First-principles data

Q: What does rVV10 give for Sb at the Te position (next to 4 Hg) in CdHg$_{4}$Te$_{5}$ [#82] (site fraction 1/15) (remark: doubtful: it includes the strain energy of another functional's geometry)?
A: The substitution energy is 0.85 eV.

Q: What does SOGGA give for a Ca$_{4}$LaSe$_{5}$(110) slab [#139] (8.9 Å thick film)?
A: The density of states within about 0.2 eV of the Fermi level is 0.196 states/eV per atom.

Task: estimate the hybrid DFT (HSE06) result for the (11-20) surface of ScCrAs2 [R-3m] (3.8 Å film).
Answer: net magnetic moment 0.75 μB per atom

Task: estimate the r2SCAN+rVV10 result for W$_{2}$IrRh$_{5}$ [#38].
Answer: computed band gap 0.00 eV